DFT results

NaLiNiP2 (Cmcm) | r²SCAN | magnetization M: 0.00 μB per atom
Ga8CoV (Pm-3m) | r²SCAN | magnetization M: 0.00 μB per atom